Computed values

Crystal & Symmetry & Case & Theory & Remark & Surface formation energy [J/m²] \\
\hline
Be$_8$SnTe$_{10}$ & #17 & (100) surface plane & r2SCAN+rVV10 & - & 0.5 \\
Be$_2$Si$_2$C$_3$ & #137 & (103) surface plane & r²SCAN & - & 2.5 \\
Li2B & Cmcm & (010) surface & r2SCAN+rVV10 & perhaps lowered by a distortion & 0.6 \\
HfWRe2N6 & Amm2 & (231) surface & r²SCAN & - & 2.4 \\
CaMnSb$_3$ & #57 & (011) surface plane & r²SCAN & - & 0.6 \\
BaPtSi$_3$ & #107 & (112) surface plane & r²SCAN & - & 0.8 \\
Be$_4$ZnSiC$_4$ & #115 & (114) surface plane & r²SCAN & - & 1.0 \\
ZnAl$_2$GeSb$_4$ & #121 & (102) surface plane & r²SCAN & - & 0.6 \\
BaMgO2 & P3121 & (01-12) surface & r²SCAN & - & 1.1 \\
YZnAl & P63/mmc & (10-13) surface & r²SCAN & - & 1.3 \\
mercury indium selenide & #227 & (100) surface plane & r2SCAN+rVV10 & - & 0.5 \\
SbTe$_4$ & #166 & (0001) surface plane & r2SCAN+rVV10 & - & 0.3 \\
Mg$_4$MnTe$_4$S & #82 & (110) surface plane & r2SCAN+rVV10 & - & 0.7 \\
K$_4$Zn$_2$Sn$_{12}$Ge$_9$ & #131 & (110) surface plane & r²SCAN & - & 0.7 \\
Li$_2$SrO & #129 & (111) surface plane & r²SCAN & - & 0.5 \\
LiSc$_3$C & #221 & (211) surface plane & r²SCAN & - & 1.5 \\
LiAlCr$_4$O$_8$ & #216 & (100) surface plane & r2SCAN+U & - & 1.3 \\
Nb$_4$WSi$_3$ & #140 & (112) surface plane & r²SCAN & - & 2.6 \\
SnWO4 & I41/a & (101) surface & r²SCAN & - & 0.1 \\
Pt$_2$Ga$_2$Ge & #164 & (02$\bar{2}$1) surface plane & r²SCAN & perhaps lowered by a distortion & 0.7 \\
Cu3Ge5P6 & I-43m & (310) surface & r2SCAN+rVV10 & may be polar & 1.0 \\
Cr$_3$Tc$_2$C$_4$ & #194 & (10$\bar{1}$3) surface plane, spin polarization neglected & r²SCAN & - & 3.4 \\
Mn$_2$TiO$_6$ & #136 & (210) surface plane & r²SCAN & may be polar & 1.4 \\
ordered W$_{0.5}$Mo$_{0.5}$TeS & #26 & (013) surface plane & r2SCAN+rVV10 & may be polar & 0.8 \\